Computed values

When orthorhombic barium titanium oxide (+2% biaxial strain in the (010) plane, other dimensions held) is calculated with DFT-PBEsol, the ΔE vs. the undeformed cell is 9.759 meV/atom and the average in-plane normal stress (+ tensile, − compressive) is 6.078 GPa.
We ran CHGNet 0.3.0+D3(BJ) (machine-learned potential) on an isolated sheet of MoW2Te2SSe3 (-1.5% biaxial strain in its plane) and found that its ΔE vs. the undeformed cell is 4.079 meV/atom and its mean in-plane stress (σ_xx + σ_yy)/2 (negative in compression) is -1.377 N/m.
We ran GFN1-xTB (tight binding) on monoclinic Ni3CoGeSi3 (Pm, monoclinic) (-1% biaxial strain in the (001) plane) (remark: doubtful: it relaxed to a cell whose proportions differ from the given one's by over 8%) and found that its ΔE vs. the undeformed cell is 1.323 meV/atom and its average in-plane normal stress (+ tensile, − compressive) is -1.520 GPa.
When rhombohedral aluminium carbide (+2% uniaxial strain along [0001]) is calculated with DFT-PBE, the ΔE vs. the undeformed cell is 4.698 meV/atom and the applied uniaxial stress (σ > 0 for tension) is 6.439 GPa.
We ran rigid-ion Morse (force field) on trigonal ordered Ge0.5Si0.5O2 (P321, trigonal) (+1% biaxial strain in the (0001) plane) and found that its ΔE vs. the undeformed cell is 1.592 meV/atom and its average in-plane normal stress (+ tensile, − compressive) is 1.325 GPa.
We ran CHGNet 0.3.0 (machine-learned potential) on orthorhombic Al3CuCoRu (Amm2, orthorhombic) (+2.4% uniaxial strain along [100], other dimensions held) and found that its ΔE vs. the undeformed cell is 4.093 meV/atom and its applied uniaxial stress (σ > 0 for tension) is 4.283 GPa.
We ran SevenNet-l3i5 (machine-learned potential) on orthorhombic ordered Ga0.5Al0.5As0.25P0.75 (Fmm2, orthorhombic) (-1% uniaxial strain along [010]) and found that its ΔE vs. the undeformed cell is 0.677 meV/atom and its applied uniaxial stress (σ > 0 for tension) is -1.012 GPa.
We ran PET-MAD-S 1.6 (machine-learned potential) on orthorhombic CoTiSi (Pnma, orthorhombic) (+1.5% uniaxial strain along [010]) and found that its ΔE vs. the undeformed cell is 1.450 meV/atom and its applied uniaxial stress (σ > 0 for tension) is 2.426 GPa.
We ran DFT-PBEsol on monoclinic ordered W0.5Mo0.5Si2 (P2, monoclinic) (-0.8% biaxial strain in the (001) plane) and found that its ΔE vs. the undeformed cell is 2.914 meV/atom and its average in-plane normal stress (+ tensile, − compressive) is -4.339 GPa.
We ran PBE+D3(BJ) on rhombohedral BiSbTe3 (R3m, rhombohedral) (+0.75% uniaxial strain along [1-100]) and found that its ΔE vs. the undeformed cell is 0.259 meV/atom and its applied uniaxial stress (σ > 0 for tension) is 0.375 GPa.
When tetragonal NiPtK4H4 (P4/mmm, tetragonal) (-3% uniaxial strain along [110], other dimensions held) is calculated with DFT-PBEsol, the ΔE vs. the undeformed cell is 2.856 meV/atom and the applied uniaxial stress (σ > 0 for tension) is -1.509 GPa.
When TaVSi4 (P2) (+3% biaxial strain in the (001) plane) is calculated with PET-MAD-S 1.6 (machine-learned potential), the ΔE vs. the undeformed cell is 30.35 meV/atom and the average in-plane normal stress (+ tensile, − compressive) is 11.38 GPa.
We ran PET-OMat-S (machine-learned potential) on tetragonal Ru8Nb4TaTi3 (P4mm, tetragonal) (-0.5% biaxial strain in the (100) plane) and found that its ΔE vs. the undeformed cell is 0.871 meV/atom and its average in-plane normal stress (+ tensile, − compressive) is -1.750 GPa.
We ran DFT-PBEsol on tetragonal lead zirconium oxide (PbZrO3) (P4mm, tetragonal) (+1.5% biaxial strain in the (001) plane) and found that its ΔE vs. the undeformed cell is 4.337 meV/atom and its average in-plane normal stress (+ tensile, − compressive) is 3.369 GPa.
When berlinite (aluminum orthophosphate) (P3121, trigonal) (-1.5% uniaxial strain along [11-20]) is calculated with DFT-PBEsol, the ΔE vs. the undeformed cell is 0.685 meV/atom and the applied uniaxial stress (σ > 0 for tension) is -0.765 GPa.
When ScAlN2 (C2/m) (+1% biaxial strain in the (001) plane) is calculated with CHGNet 0.3.0 (machine-learned potential), the ΔE vs. the undeformed cell is 2.083 meV/atom and the average in-plane normal stress (+ tensile, − compressive) is 3.338 GPa.
We ran PBE+D3(BJ) on rhombohedral LaRbAsCl (R3m, rhombohedral) (+0.5% biaxial strain in the (0001) plane) and found that its ΔE vs. the undeformed cell is 0.312 meV/atom and its average in-plane normal stress (+ tensile, − compressive) is 0.298 GPa.
When γ-cobalt(II) orthosilicate (+0.5% biaxial strain in the (001) plane) is calculated with PET-OMat-S (machine-learned potential), the ΔE vs. the undeformed cell is 0.484 meV/atom and the average in-plane normal stress (+ tensile, − compressive) is 1.509 GPa.
We ran r2SCAN+rVV10 on orthorhombic boron nitride (BN) (Fmm2, orthorhombic) (-2.4% biaxial strain in the (010) plane) and found that its ΔE vs. the undeformed cell is 38.67 meV/atom and its average in-plane normal stress (+ tensile, − compressive) is -30.43 GPa.
We ran PET-OMAD-S (machine-learned potential) on Ti2Ta2NbCo5 (P4/mmm) (-1.5% biaxial strain in the (110) plane) and found that its ΔE vs. the undeformed cell is 4.056 meV/atom and its average in-plane normal stress (+ tensile, − compressive) is -3.283 GPa.
When cubic SnNi4Lu (F-43m, cubic) (-1% biaxial strain in the (001) plane) is calculated with MACE-MPA-0 (machine-learned potential), the ΔE vs. the undeformed cell is 1.124 meV/atom and the average in-plane normal stress (+ tensile, − compressive) is -1.284 GPa.
We ran PET-MAD-S 1.6 (machine-learned potential) on BaPb3 (R-3m) (+2% uniaxial strain along [0001]) and found that its ΔE vs. the undeformed cell is 1.880 meV/atom and its applied uniaxial stress (σ > 0 for tension) is 0.878 GPa.
When monoclinic ordered Sn0.125Si0.875 (P21/m, monoclinic) (-0.8% uniaxial strain along [001]) is calculated with MACE-MPA-0 (machine-learned potential), the ΔE vs. the undeformed cell is 0.554 meV/atom and the applied uniaxial stress (σ > 0 for tension) is -1.003 GPa.
When 2H-elemental silver (-2.4% biaxial strain in the (0001) plane) is calculated with GFN1-xTB (tight binding), the ΔE vs. the undeformed cell is 10.57 meV/atom and the average in-plane normal stress (+ tensile, − compressive) is -4.037 GPa.
We ran PET-OMAD-S+D3(BJ) (machine-learned potential) on HgZnS2 (P3m1) (+1.6% biaxial strain in the (0001) plane) and found that its ΔE vs. the undeformed cell is 3.534 meV/atom and its average in-plane normal stress (+ tensile, − compressive) is 1.636 GPa.
We ran PET-OMat-S (machine-learned potential) on MnB2 (P6/mmm) (+1.6% biaxial strain in the (0001) plane) and found that its ΔE vs. the undeformed cell is 8.835 meV/atom and its average in-plane normal stress (+ tensile, − compressive) is 11.46 GPa.
We ran r2SCAN+D3(BJ) on trigonal ordered In0.25Ga0.75Se0.625S0.375 (P3m1, trigonal) (-2.25% biaxial strain in the (0001) plane, other dimensions held) and found that its ΔE vs. the undeformed cell is 10.79 meV/atom and its average in-plane normal stress (+ tensile, − compressive) is -3.153 GPa.
We ran PET-MAD-S 1.6 (machine-learned potential) on CdF2 (P42/mnm) (+1.2% biaxial strain in the (001) plane) and found that its ΔE vs. the undeformed cell is 1.175 meV/atom and its average in-plane normal stress (+ tensile, − compressive) is 1.024 GPa.
When an isolated sheet of thallous oxide (Tl2O) (+3% biaxial strain in its plane) is calculated with PBE+SOC, the ΔE vs. the undeformed cell is 7.969 meV/atom and the mean in-plane stress (σ_xx + σ_yy)/2 (negative in compression) is 1.038 N/m.
We ran GFN1-xTB (tight binding) on SnGe7 (P3m1) (-1.5% biaxial strain in the (0001) plane) and found that its ΔE vs. the undeformed cell is 4.334 meV/atom and its average in-plane normal stress (+ tensile, − compressive) is -1.872 GPa.
When LaY2LuO6 (P3m1) (+4.5% uniaxial strain along [0001]) is calculated with DFT-PBE, the ΔE vs. the undeformed cell is 9.661 meV/atom and the applied uniaxial stress (σ > 0 for tension) is 5.018 GPa.
When Cd8S4Se3Te (Pm) (-1% uniaxial strain along [001]) is calculated with DFT-PBE, the ΔE vs. the undeformed cell is 0.495 meV/atom and the applied uniaxial stress (σ > 0 for tension) is -0.556 GPa.